According to r2SCAN+D3(BJ), CS2 in Cmce (at 0.5 GPa) (remark: doubtful) has a hole mass (harmonic mean over directions) of 1.088 m_e.

At the r²SCAN level, trigonal magnesium metaniobate in P3̄1m, no. 162 (remark: doubtful) shows a hole mass (harmonic mean over directions) of 1.403 m_e.

At the r²SCAN level, LaTlSeTe in P-6m2 shows a hole mass (harmonic mean over directions) of 0.362 m_e, a shear modulus (Hill average) of 16.28 GPa, a Young's modulus (Hill average) of 42.41 GPa, an elastic constant C11 of 59.67 GPa and an elastic constant C12 of 26.25 GPa.

At the PBEsol level, R-niobia shows a hole mass (harmonic mean over directions) of 1.945 m_e.

According to GLLB-SC, tetragonal TaAg₂LiSe₄ in I4̄, no. 82 has a hole mass (harmonic mean over directions) of 0.950 m_e.

According to PBEsol, trigonal Bi₂RaO₆ in P3̄1m, no. 162 (remark: doubtful) has a hole mass (harmonic mean over directions) of 1.878 m_e.

According to LDA, trigonal Al₂LuYO₆ in P3̄m1, no. 164 has a hole mass (harmonic mean over directions) of 1.202 m_e.

According to HSE12s, monoclinic C₅H₄N₂O₂ in P2₁/m, no. 11 (remark: doubtful) has a hole mass (harmonic mean over directions) of 6.427 m_e.

According to HLE16, tetragonal Mn₂GeSe₄ in I4̄2m, no. 121 (remark: doubtful) has a hole mass (harmonic mean over directions) of 3.493 m_e.

At the HLE17 level, tetragonal HfCs₂Br₅I in I4mm, no. 107 (+2% isotropic strain within the (110) plane) (remark: doubtful) shows a hole mass (harmonic mean over directions) of 1.508 m_e.

At the LAK level, monoclinic ordered PbSe₀.₅Te₀.₅ in Cm, no. 8 shows a hole mass (harmonic mean over directions) of 0.191 m_e and a median energy of the optical transitions of 2.949 eV.

According to MVS, orthorhombic Cu₂SiSe₃ in Cmc2₁, no. 36 has a hole mass (harmonic mean over directions) of 0.724 m_e.

At the r²SCAN level, RbYbBr3 in Pm-3m (remark: doubtful) shows a hole mass (harmonic mean over directions) of 1.349 m_e.

At the LDA level, tetragonal Y₂SeO₆ in I4̄2m, no. 121 (remark: doubtful) shows a hole mass (harmonic mean over directions) of 1.966 m_e.

According to GLLB-SC, orthorhombic MoMg₂O₅ in Cmcm, no. 63 (P = 15 GPa) has a hole mass (harmonic mean over directions) of 1.760 m_e.

According to PBEsol, trigonal CaB₂O₃F₂ in P31m, no. 157 has a hole mass (harmonic mean over directions) of 1.661 m_e, an elastic constant C11 of 234.4 GPa, an elastic constant C12 of 76.62 GPa, an elastic constant C13 of 6.95 GPa and an elastic constant C33 of 125.3 GPa.

At the r2SCAN+rVV10 level, α-lead monoxide in P4/nmm, no. 129 (uniaxial strain ε = -2% along [100]) shows a hole mass (harmonic mean over directions) of 1.797 m_e, an energy relative to the unstrained cell of 0.045 meV/atom and a uniaxial stress, positive in tension of -0.026 GPa.

According to PBEsol, CdSc₂S₄ thiospinel has a hole mass (harmonic mean over directions) of 0.411 m_e.

At the r²SCAN level, trigonal CsGeSbI₆ in P3̄1c, no. 163 shows a hole mass (harmonic mean over directions) of 4.626 m_e and an energy relative to the P312 order of -0.017 meV/atom.

According to LDA, tetragonal calcium thioaluminate in I422, no. 97 ([100] axis strained by +1.6%, remaining dimensions unchanged) (remark: doubtful) has a hole mass (harmonic mean over directions) of 1.113 m_e.

According to GLLB-SC, zinc-blende magnesium selenide has a hole mass (harmonic mean over directions) of 0.632 m_e.

At the MS1 level, C4H20B4I2N2O6 in P-1 (at 3 GPa) (remark: doubtful) shows a hole mass (harmonic mean over directions) of 6.516 m_e.

According to r²SCAN, tetragonal AlIn₄P₃Sb₂ in I4̄m2, no. 119 has a hole mass (harmonic mean over directions) of 0.141 m_e, a shear modulus (Hill average) of 31.07 GPa, a Young's modulus (Hill average) of 79.43 GPa, an elastic constant C11 of 108.7 GPa and an elastic constant C12 of 25.23 GPa.

According to TASK, cadmium silicon diphosphide chalcopyrite (+0.75% isotropic strain within the (001) plane) has a hole mass (harmonic mean over directions) of 0.318 m_e. Experiment gives unstrained CdSiP2 (chalcopyrite, I-42d) a hole mass of 0.7 m_e.